Compound & Space group & Functional & Remark & E$_{form}$ [eV atom⁻¹] \\
\hline
Li$_{2}$YAlSeS$_{3}$ & Pm, no. 6 & PBEsol & - & -1.49 \\
TaAg$_{2}$Ga$_{3}$ & P4mm, no. 99 & r2SCAN & - & 0.09 \\
GeSnO & P3m1, no. 156 & RPA@r2SCAN & doubtful: it includes the strain energy of another functional's geometry & -0.32 \\
Ge2Y2S5 & P-3m1 & revTPSS & doubtful: it includes the strain energy of another functional's geometry & -1.25 \\
LaRhF6 & R-3 & r2SCAN & doubtful: it relaxed to a cell whose proportions differ from the given one's by over 8% & -3.07 \\
MgHfNi$_{2}$ & Fm-3m, no. 225 & SevenNet-0 (machine-learned potential) & - & -0.40 \\
Ga$_{4}$InAs$_{5}$ & I-4m2, no. 119 & PET-OMAD-S (machine-learned potential) & - & -0.28 \\
SrHgSn & P6$_{3}$mc, no. 186 & HSE06 & - & -0.61 \\
Nb$_{3}$As & Pm-3n, no. 223 & optPBE-vdW & - & -0.33 \\
In$_{3}$ScO$_{6}$ & R-3, no. 148 & r2SCAN & - & -2.30 \\
KNaZn$_{2}$As$_{2}$ & P-3m1, no. 164 & LDA & - & -0.43 \\
LaTiPd$_{2}$ & P4/mmm, no. 123 & PBEsol & - & -0.57 \\